Task: estimate the r2SCAN on HSE06 geometries result for a pair made of Si on the Al site and a native O interstitial in α-Al2O3 (charge 0, spin 1/2, about C1 symmetry, nucleus: O with 1 Si at 1.70 Å and 3 Al at 1.90 to 2.02 Å, 2.08 Å from the atom with the most spin) (remark: this charge is never the stable one; in a test radical the isotropic part was over 25% off the all-electron value).
Answer: isotropic part of the ¹⁷O hyperfine tensor -45.1 MHz and ¹⁷O dipolar hyperfine coupling T (A∥ = a_iso + 2T) -8.18 MHz

Q: What does DD-PBE0 on HSE06 geometries give for Pt on the Ti site in rutile TiO2 (charge +1, spin 1/2, about C1 symmetry, nucleus: O with 1 Pt at 1.97 Å and 2 Ti at 1.97 to 1.99 Å, 3.87 Å from the atom with the most spin)?
A: The isotropic part of the ¹⁷O hyperfine tensor is -4.56 MHz, the ¹⁷O dipolar hyperfine coupling T (A∥ = a_iso + 2T) is -16.5 MHz, the CQ(¹⁷O) is -5.40 MHz and the integrated spin magnetization in the atom's Voronoi volume is 0.093 electrons.